{"compound": "ordered MoS0.5Te1.5", "space_group": "Imm2", "system": "+1% (010) biaxial strain, out-of-plane dimension fixed", "method": "optB88-vdW", "energy relative to the unstrained cell [meV/atom]": 2.620, "mean in-plane stress, positive in tension [GPa]": 1.617}
{"compound": "Bi2Sb2Se3Te3", "space_group": "Pm", "method": "PBE+D3(BJ)", "remark": "doubtful: the gap is so narrow that the bands may be crossed or inverted", "calculated smallest direct gap [eV]": 0.123}